DFT results

r2SCAN-D4/SMD//B3LYP-D4 with 12 explicit outer waters run on aqueous half-reaction [RuF6]²⁻ + e⁻ ⇌ [RuF6]³⁻ (remark: the method's mean absolute error on like measurements is 0.30 V) finished: E⁰ vs. standard hydrogen electrode = -0.07 V
r2SCAN+rVV10 run on one W atom on free-standing monolayer 1H-MoS2 with two S vacancies, one in each face and as close as they can be, where it lands, in a periodic sheet of 79 atoms finished: HOMO level, with the atom-side vacuum level as zero = -5.29 eV, lowest unoccupied eigenvalue aligned to the electrostatic vacuum potential on the atom's side = -4.56 eV
harmonic transition-state theory on optB88-vdW//rev-vdW-DF2 run on the reaction Ir(CH2CHCH2)(CO)3* + O* → Ir(CH2CHCH)(CO)3* + OH* on Ir(211) (remark: the same calculation in rev-vdW-DF2 missed its lab check on barriers; the barrier may be far too high, as the path may not begin at the reactant's lowest pose; further bonds break past the saddle) finished: 200 °C forward rate constant per site at unit coverages, log10(k/s⁻¹) = -6.5, 300 °C forward rate constant per site at unit coverages, log10(k/s⁻¹) = -3.1, 400 °C forward rate constant per site at unit coverages, log10(k/s⁻¹) = -0.7, log10 of the reverse rate constant in s⁻¹ at 300 °C, per site at unit coverages = -9.8
RPBE//r2SCAN+rVV10 run on otherwise H-covered Si(001)-2×1 with rebonded SB steps, reaction SiH4(g) → SiH3* + H* (dissociative adsorption) at two neighbouring rebonded atoms at a step's foot (bare Si and bare Si), 4.73 nm² cell (remark: not checked against measurements) finished: E_ads before reaction (negative = bound) = 0.11 eV, overall reaction energy, from the separated reactants to the product = -2.10 eV
r2SCAN run on hexagonal Si3N4 [No. 176], beta-Si3N4 lattice, stretched by the same strain along two orthogonal axes in (0001), thickness free to change finished: εzz at εxx = εyy = 12% = -2.3 %, εzz at εxx = εyy = 12.8% = -2.4 %, εzz at εxx = εyy = 14% = -2.4 %, εzz at εxx = εyy = 16% = -2.1 %
B2GP-PLYP-D3(BJ)//ωB97X-D3(BJ) run on the gas-phase dissociation TaHCl2 → TaCl2 + H (remark: not checked against measurements; a ground state's spin is unsure) finished: BDE(0 K) = 3.01 eV
ωB97X-D3(BJ) run on gaseous Ti(OMe)3⁺, singlet, cation of: trimethoxotitanium finished: distance from central Ti to ligand O = 1.726 angstrom, θ_O-Ti-O = 116 °
HSE06 run on monoclinic indium gallium zinc oxide InGaZnO4 [No. 10], pair made of Zn on the Ga site and Ga on the Zn site, Ga and Zn ordered in rows, charge +1, spin 1/2, about C1 symmetry, nucleus: Ga with 5 O at 1.88 to 2.01 Å, 1.95 Å from the atom with the most spin finished: ⁶⁹Ga quadrupole coupling constant = 23.3 MHz, asymmetry of the EFG tensor = 0.06, local spin population from Voronoi analysis = -0.011 electrons, s-projected spin magnetization within the atom's PAW sphere = -0.004 electrons, p contribution to the site's PAW-sphere spin magnetisation = -0.009 electrons, d contribution to the site's PAW-sphere spin magnetisation = -0.002 electrons
a collision-limit estimate on CCSD(T)//PBE0-D3(BJ) run on gas-phase reaction [Zn(NH2)2]2 → 2 Zn(NH2)2 (remark: not checked against measurements) finished: log10(k∞,max/s⁻¹) at 200 °C = 2.3, log10(k∞,max/s⁻¹) at 300 °C = 5.2, log10(k∞,max/s⁻¹) at 400 °C = 7.2
ωB97M(2) with measured sublimation enthalpies run on reaction Mo((CH3)3CN)2Cl2(g) + CH3CH2OH(g) → Mo(s) + 2 CH3C(CH3)NH(g) + CH3CHO(g) + C2H4(g) + 2 HCl(g) (remark: the same calculation in ωB97M-V missed its lab check) finished: reaction enthalpy at 298 K = 3.36 eV
transition-state theory on r2SCAN+rVV10 run on a single Co adatom on one layer of pseudomorphic Mo on Ru(0001) (remark: not checked against measurements; functionals disagree on its spin; the added element's arrangement is assumed; only a scale, as the barrier is under 3 kT) finished: per-path rate constant for hopping in the lowest-barrier direction at 400 °C = 3.3e+11 s⁻¹
PBEsol run on Mo3Si [Pm-3n], interstitial Cl (remark: not checked against measurements; a host atom left its site as it relaxed) finished: formation energy relative to the most stable Cl site in the extreme Mo-rich limit, where a native defect has zero formation energy = 4.61 eV, formation energy relative to the most stable Cl site in the extreme Si-rich limit, where a native defect has zero formation energy = 4.21 eV, E_f − E_f,min for Cl sites at mid-range chemical potentials = 3.74 eV
r2SCAN run on cubic BN [No. 216], Ge substituting for B, net charge +1 e finished: on-site IFC of Ge (isotropic) = 48.7 eV/Å²
RPBE run on cubic cobalt silicide CoSi2 [No. 225], fluorite structure, [100] tension at a constant hydrostatic pressure of 4 GPa, other stress components relaxed, stress and strain relative to the hydrostatic state (remark: past the first instability in r2SCAN) finished: true tensile stress at 30% strain = 28.1 GPa, true tensile stress at 32.5% strain = 30.2 GPa, true tensile stress at 35% strain = 32.1 GPa, true tensile stress at 37.5% strain = 33.6 GPa, true tensile stress at 40% strain = 34.9 GPa, true tensile stress at 42.5% strain = 36.0 GPa
HSE06 on r2SCAN geometries run on amorphous In-Ga mixed oxide with a molar In-to-Ga ratio of 3:1, In atom (with a share of the trapped electrons; neighbours O at 2.15, 2.18, 2.19 and 2.20 Å; nearest metal In at 2.97 Å; 2.79 Å from the defect) at interstitial H (charge -1; as a hydroxyl; nearest metals In at 2.5 Å, In at 2.7 Å, In at 2.7 Å, In at 2.7 Å and In at 2.8 Å) (remark: such values missed their lab check, which had only other elements; a learned potential made the glass; it may ionize in a larger cell; metals trap two of the electrons, and in HSE06 such forms are almost never as stable as charge +1) finished: quadrupole coupling constant C_Q of ¹¹⁵In = 269 MHz, asymmetry ηQ of the quadrupole coupling tensor = 0.24
scalar-relativistic ωB97M-V run on an isolated pair of neutral B and Cl atoms, lowest electronic state found, head-on collision, by centre-of-mass energy (remark: not checked against measurements) finished: r_min(E = 1 eV) = 1.239 angstrom, r_min(E = 3 eV) = 1.197 angstrom, r_min(E = 10 eV) = 1.095 angstrom, r_min(E = 30 eV) = 0.940 angstrom, r_min(E = 100 eV) = 0.705 angstrom, r_min(E = 300 eV) = 0.4698 angstrom
ωB97M-V//ωB97X-D3(BJ) run on gas-phase dissociation Nb(OEt)3⁺ → Nb(OEt)2⁺ + OEt (remark: not checked against measurements; a structure keeps a stray imaginary mode) finished: ΔE_diss(0 K) = 5.01 eV
r2SCAN run on amorphous In-Ga-Zn oxide (In:Ga:Zn = 2:1:1), In atom (with a share of the trapped electrons; neighbours O at 2.08, 2.23, 2.24 and 2.28 Å; nearest metal In at 2.78 Å; 2.01 Å from the defect) at an O vacancy holding one H (charge -1; as H on metal; the missing O was bonded to 3 In and 1 Zn; nearest metals In at 2.0 Å, In at 2.1 Å, Zn at 2.3 Å, In at 2.5 Å and Zn at 3.3 Å) (remark: not checked against measurements; a learned potential made the glass; it may ionize in a larger cell; metals trap two of the electrons, and in HSE06 such forms are almost never as stable as charge +1; includes a lasting rearrangement of the glass; without the cell's charged background, about 0.2 eV higher per unit of positive charge; with the core hole its sign may differ) finished: initial-state In 1s core-level binding energy shift relative to the In average in the defect-free film = 0.10 eV, In 1s BE shift (initial state only, same atom, defective minus pristine) = -0.17 eV
rev-vdW-DF2 run on interstitial nitrogen just below the silicon-terminated (112) surface of tetragonal WSi2, areal nitrogen concentration 1.2 nm⁻², lowest-energy configuration with the atom in the first 2.15 Å below the surface (remark: this method missed its lab check on pure metals) finished: energy change on absorbing one nitrogen atom from NH3 gas, leaving 3/2 H2 in the gas phase (negative if energy is released) = 1.75 eV, energy with respect to surface-adsorbed N = 1.88 eV
transition-state theory on r2SCAN+rVV10 (no better than guessing on published processes) run on bare Ru(0001) versus methylated amorphous SiO2 (a model of SiOCH), with 2.8 Si-CH3 and 1.4 OH per nm², initial uptake of tricarbonyl(trimethylenemethane)ruthenium after the inhibitor acetylacetone (enol) (100 Pa; a full layer wherever it stays), precursor at 10 Pa (remark: this method missed its lab check on sticking probabilities; first steps on ideal surfaces, not a film's selectivity; one patch of a glass that a learned potential made; the limits are for a further step that takes 1 s or no time; the slab may have a lower form; this approach missed its lab check on selectivity; uptake on Ru(0001) is rough; uptake on SiOCH may be too low) finished: lower limit of log_10[R_uptake(Ru(0001))/R_uptake(SiOCH)] at 250 °C = 2.4, lower limit of log_10[R_uptake(Ru(0001))/R_uptake(SiOCH)] at 350 °C = 2.0, upper end of the range of log10(rate on Ru(0001) / rate on SiOCH) for uptake at 250 °C = 3.8, upper end of the range of log10(rate on Ru(0001) / rate on SiOCH) for uptake at 350 °C = 5.3
r2SCAN run on tetragonal (P42/nmc) phase of ZrO2 doped with Sr on 3.12% of cation sites, with 1.56% of the O sites vacant for charge compensation, coherent with the (001) plane of the polar phase at -1% biaxial strain, in its own most stable orientation, one SQS supercell (Zr31SrO63) (remark: the same calculation in r2SCAN+rVV10 missed its lab check) finished: energy above the polar Pca2_1 film = 24.1 meV per formula unit
r2SCAN run on amorphous InGaZnO_x (In/Ga/Zn molar ratio 2/2/1), O atom (bonded to 4 In; 2.92 Å from the defect) at interstitial H (charge -1; as H on metal; nearest metals In at 1.9 Å, In at 2.0 Å, Ga at 2.6 Å, Ga at 3.1 Å and In at 3.1 Å) (remark: not checked against measurements; a learned potential made the glass; usually not the lowest form at this charge; without the cell's charged background, about 0.2 eV higher per unit of positive charge; with the core hole its sign may differ) finished: initial-state O 1s core-level binding energy shift relative to the O average in the defect-free film = -0.07 eV, O 1s BE shift (initial state only, same atom, defective minus pristine) = 0.00 eV
HSE06 run on amorphous InGaZnO4 capped with amorphous SiO2, Ga atom (bonded to 5 O at 1.91 to 1.97 Å; 0.3 Å into the amorphous InGaZnO4 from the interface) in a stack (remark: one small model of the interface) finished: Ga IAO charge (ground state) = 1.12 e
r2SCAN+rVV10 run on (2×1)-reconstructed Si0.5Ge0.5(100) with each dimer atom capped by a single H, surface Si atom (bonded to 2 Si and Ge, and to O of the adsorbate; 1.3 Å below the adsorbate-free surface's top heavy atom) beside adsorbed atomic O, surface concentration Γ = 0.82 nm⁻² (remark: one random arrangement of the alloy; a bond of the surface opens) finished: shortest Si–Si bond length = 2.37 angstrom, d_max(Si–Si) = 2.38 angstrom, bond length d(Si-Ge) = 2.38 angstrom, interatomic distance of the Si-O bond (substrate to adsorbate) = 1.65 angstrom